Simulation summary

ZrCuGa (Imm2), neutral vacant zirconium site (site 2 of 2), 24-atom cell / r²SCAN / DOS within ~0.4 eV of EF: 0.614 states/eV per atom
VSnO4 (I41md), (100) surface, 9.8 Å film / HSE03 / theoretical energy gap: 0.00 eV
ScTi4Ir5(101) (P4/mmm), 8.7 Å film / GGA-PBEsol / theoretical energy gap: 0.00 eV
UPO4Cl (Cmcm) / GGA-PBEsol (remark: without LO-TO splitting) / highest phonon wavenumber at q = 0 (without LO–TO splitting): 1039 cm-1
Ca2MnGaO5 (Cm), nitrogen at the oxygen position (next to 1 Ga), 1 in 20 / r²SCAN / lattice parameter a: 7.691 Å / unit cell dimension b: 14.74 Å / unit-cell edge length c: 5.311 Å / average distance from the dopant site to its nearest neighbor: 1.853 Å / volume change per atom: -0.868 %
famatinite-type Cu3AsSe4, cadmium at the copper position (site 1 of 2), 16.7% Cd / r²SCAN (remark: doubtful: the average over energy may be far from the value at the Fermi level itself, and can even change the other way) / DOS within ~0.4 eV of EF: 0.331 states/eV per atom
Mg5NiZn4(110) (P4/mmm), 9.0 Å film / r²SCAN (remark: doubtful: the cells may differ in a second way, such as a distortion that only some of them made, so their differences needn't come from the stated change) / surface energy per unit area: 0.91 J/m²
Ti2TaB6 (P6/mmm), carbon at the boron position, 1 in 18 / r²SCAN / lattice parameter a: 5.254 Å / unit-cell edge length c: 3.257 Å / average distance from the dopant site to its 3 nearest neighbors: 1.707 Å / volume change per atom: -0.679 %
Ba2MgP2 (Cmc2_1) / HISS / theoretical Eg (direct): 2.066 eV
KP2BiSe6 (P2_1), neutral bismuth-on-selenium antisite defect (site 5 of 6), 40-atom cell / HSE / average outward movement of the atoms coordinating the defect site: -0.010 Å / maximum atomic displacement in the host lattice: 0.577 Å
ZrMoN(100) (P4/nmm), 8.0 Å film / GGA-PBEsol / DOS within ~0.2 eV of EF: 0.723 states/eV per atom
Sn4SiGe3 (Pmm2), neutral vacant tin site (site 4 of 4), 32-atom cell / rev-vdW-DF2 / DOS within ~0.4 eV of EF: 0.240 states/eV per atom